* BiSb3S3Te3 (Cm), nanosheet, 2L: LDA (remark: doubtful) ionization potential 6.1 eV
* NbMnN (I41md), (110)-oriented surface, 4.5 Å slab: PBE density of states within about 0.2 eV of the Fermi level 0.687 states/eV per atom, spin polarisation near the Fermi level -32.74 %
* NbWS2Se2 (P3m1): PBEsol density of states within about 0.4 eV of the Fermi level 0.384 states/eV per atom
* LaNiSi2 (Cmcm), (001)-oriented surface, 4.1 Å slab: r²SCAN work function 3.6 eV
* MgHg2Te3 (I-4m2): PBEsol (remark: doubtful: the gap is so narrow that the bands may be crossed or inverted) calculated band gap 0.1 eV
* ordered NiGe0.5Si0.5 (Pmc21), (010)-oriented surface, 16.9 Å slab: optB88-vdW work function 4.6 eV
* OsSnS (Pmn21), (100) surface, 6.1 Å film: PBE0@PBE (remark: doubtful: the step to a band edge, which was taken from another method's bands, may not hold here) calculated smallest direct gap 1.224 eV
* AgPb (Pm-3m), neutral Ag vacancy, 32-atom supercell: LAK density of states within about 0.4 eV of the Fermi level 0.380 states/eV per atom
* Mo3ReS7Te (P3m1), neutral S vacancy (site 6 of 7), 36-atom cell, from the pure elements: r²SCAN (remark: doubtful: it includes the strain energy of another functional's geometry) formation energy 3.0 eV
* Zr2As3PS12 (Pm): PBEsol (remark: doubtful) hole mass (harmonic mean over directions) 0.839 m_e
* ordered Ga0.5Al0.5N (Pmc21), (010)-oriented surface, 5.4 Å slab: PBE calculated band gap 2.4 eV
* 2H-MoTe2, neutral Mo antisite on the Te site, 24-atom supercell: rev-vdW-DF2 mean outward shift of the defect site's first shell of neighbours -0.156 Å, largest shift of a host atom 0.158 Å
* ordered MoS1.5Te0.5 (P3m1), neutral Te vacancy, 24 atoms per supercell, pure elements as reference: rev-vdW-DF2 formation energy 1.5 eV
* CoAgSn2 (Pmn21), (010)-oriented surface, 20.7 Å slab: WC calculated band gap 0.0 eV
* Cs2MnH5F (I4mm): PBEsol (remark: doubtful: the cell and its end members may not have kept one structure) energy of mixing from Cs2MnF6 and Cs2MnH6 in the Fm-3m structure -27.28 meV/atom
* PbSeO3 (P21/m), (001) surface, 19.2 Å film: PBE (remark: doubtful: the cells may differ in a second way, such as a distortion that only some of them made, so their differences needn't come from the stated change) ionization potential 5.8 eV